InGaZnO₄ in a low-density amorphous state at 5.53 g/cm³, O atom (neighbours In at 2.12 Å (which has 4 O), In at 2.13 Å (5 O), In at 2.16 Å (5 O), Zn at 2.29 Å (4 O); 2.56 Å from the defect) at interstitial H (charge -1; as H on metal; nearest metals Zn at 1.6 Å, In at 2.0 Å, Zn at 3.2 Å, Zn at 3.3 Å and In at 3.7 Å)
functional: HSE06 ΔSCF on r2SCAN geometries
remark: not checked against measurements; a learned potential made the glass; usually not the lowest form at this charge; without the cell's charged background, about 0.2 eV higher per unit of positive charge
core-level O 1s binding-energy shift (relative to its element's mean in the defect-free film): -0.84 eV